- La4BiTe3 (Cmmm, orthorhombic): PET-MAD-S 1.6 (machine-learned potential) modulus of rigidity (Hill average) 17.10 GPa, aggregate Young's modulus Y (VRH) 46.33 GPa, isotropic Poisson ratio (VRH) 0.355, longitudinal wave velocity of the polycrystalline aggregate 3.315 km/s, transverse acoustic velocity vT in polycrystalline form 1.573 km/s, ΘD (elastic) 161.9 K
- C9H5N (P-1, triclinic), at p = 1.5 GPa: r²SCAN+D3(BJ) (remark: without LO-TO splitting) highest Γ-point phonon frequency 3226 cm-1
- beta′-CuZn: WC heat of formation -0.10 eV atom⁻¹; vs measured: formation enthalpy = -24.1 kJ/mol (ordered)
- AuPd3 (Cmmm, orthorhombic), at p = 6 GPa: r2SCAN density of states within about 0.2 eV of the Fermi energy 1.363 states/eV per atom, average vF 2.860 10⁵ m/s
- Rh3Ni3Ru2Al8 (P4/mmm, tetragonal), +0.5% equibiaxial strain in (001): SevenNet-0 (machine-learned potential) average volume per atom 13.2 Å^3/atom
- MgScRhPt (P42/mmc): PBEsol (remark: doubtful) total-energy difference E − E(ordered F-43m) -18.08 meV/atom
- PbAg2GeO4 (I222), at 4 GPa: r2SCAN harmonic mean of the directional hole effective masses 0.891 m0
- Y4ScP5 (I4/m): WC computed bandgap energy 0.00 eV
- Mn2Ru3Zn (P-3m1, trigonal): r2SCAN (remark: doubtful) heat of formation -0.08 eV atom⁻¹
- SnZnSe2 (P3m1, trigonal): PET-MAD-S 1.6+D3(BJ) (machine-learned potential) average volume per atom 27.5 Å^3/atom
- Co7Cu (Imm2, orthorhombic): r2SCAN computed bandgap energy 0.00 eV
- SiS (Cmc2_1, orthorhombic), uniaxial [100] strain of +2.25%, laterally clamped: rVV10 mean nearest-neighbour distance 2.197 Å, shortest S–neighbor distance in the first coordination shell 2.197 Å, first-shell S bond distance (max.) 2.197 Å
- TlGaF6 (R-3, rhombohedral): PBEsol K0 29 GPa
- Co4Ni3Pd (P-6m2): PBEsol a-axis length 4.998 Å, cell parameter along the c axis 4.059 Å, density ρ 9.800 g/cm³, mean nearest-neighbour distance 2.452 Å
- Sr2Nb2O7 (C2/m): WC computed bandgap energy 4.06 eV; vs measured: Sr2Nb2O7 (layered perovskite, Cmc21): band gap = 3.9 eV
- OCl2 (I4_1/amd, tetragonal), at p = 0.5 GPa: rev-vdW-DF2 average volume per atom 20.2 Å^3/atom
- BiF4 (P1, triclinic): CAM-B3LYP computed lowest direct bandgap 5.572 eV
- Pt4Au3 (R3): LDA density of states within about 0.2 eV of the Fermi energy 0.923 states/eV per atom
- FeCuSi (Cmcm, orthorhombic), at p = 16 GPa: HISS computed bandgap energy 0.00 eV
- Ti2NbAl5 (I4/mmm, tetragonal), sheared by +6.75% between the [100] and [001] axes: PBEsol density of states within about 0.2 eV of the Fermi energy 0.637 states/eV per atom, strain energy per atom 24.92 meV/atom, stress in shear 7.500 GPa
- C2F6Te (P21/m): rev-vdW-DF2 computed bandgap energy 2.37 eV
- Fe3PtSi4 (R3, rhombohedral): r2SCAN density ρ 8.451 g/cm³, mean nearest-neighbour distance 2.297 Å, a-axis length 6.398 Å, cell parameter along the c axis 7.898 Å, mean bond length between the Pt site and its 13 nearest neighbours 2.622 Å
- Fe4CoPdAu2 (I4/mmm, tetragonal): PET-OMat-S (machine-learned potential) elastic stiffness constant C44 75.66 GPa, isotropic Poisson ratio (VRH) 0.334, longitudinal wave velocity of the polycrystalline aggregate 4.239 km/s, transverse acoustic velocity vT in polycrystalline form 2.114 km/s, ΘD (elastic) 293.6 K
- MgCu4Sn (F-43m), -2.25% uniaxial strain along [001]: r2SCAN computed bandgap energy 0.00 eV